Computed values

Formula; Space group; System; Functional; Remark; E_a for diffusion at constant c_v [eV]
trigonal Nb₂N (diniobium nitride); P-31m; lithium diffusing by the vacancy mechanism, on Nb's site, paired with a vacancy of Nb; RPBE on r2SCAN geometries; the same calculation in r2SCAN missed its lab check; 2.71
hexagonal MoC (molybdenum monocarbide); P-6m2; gold diffusing by the vacancy mechanism, on Mo's site, paired with a vacancy of Mo; RPBE on r2SCAN geometries; the same calculation in r2SCAN missed its lab check; 2.47
trigonal Ni₂Al₃; P-3m1; ruthenium diffusing by the vacancy mechanism, on Ni's site, paired with a vacancy of Ni; DFT (r2SCAN); "this method missed its lab check; the whole cell distorts, so it may depend on the cell's size"; 2.51
cubic NiSi₂ (nickel disilicide); Fm-3m; antimony diffusing by the vacancy mechanism, on Si's site, paired with a vacancy of Si; optB86b-vdW on r2SCAN geometries; "the same calculation in r2SCAN missed its lab check; an upper bound"; 0.66
orthorhombic RhSi (rhodium silicide); Pnma; vanadium diffusing by the vacancy mechanism, on Rh's site, paired with a vacancy of Rh, axes b < a < c; DFT (r2SCAN); "this method missed its lab check; an upper bound"; 2.76
cubic HfC (hafnium carbide); Fm-3m; rhenium diffusing by the vacancy mechanism, on Hf's site, paired with a vacancy of Hf; optB86b-vdW on r2SCAN geometries; "the same calculation in r2SCAN missed its lab check; a lower path may be missing"; 4.16
cubic Mo₃Al; Pm-3n; magnesium diffusing by the vacancy mechanism, on Mo's site, paired with a vacancy of Mo; RPBE on r2SCAN geometries; "the same calculation in r2SCAN missed its lab check; an upper bound"; 2.57
orthorhombic TiSi₂ (titanium disilicide); Cmcm; silver diffusing by the vacancy mechanism, on Ti's site, paired with a vacancy of Ti, axes a < c < b; RPBE on r2SCAN geometries; "the same calculation in r2SCAN missed its lab check; an upper bound"; 3.74